{"compound": "Ba-Ag-Zn compound Ba2AgZn3", "space_group": "Fmmm", "method": "N12", "mean density of states in a window of roughly ±0.4 eV centred on E_F [states/eV per atom]": 0.734}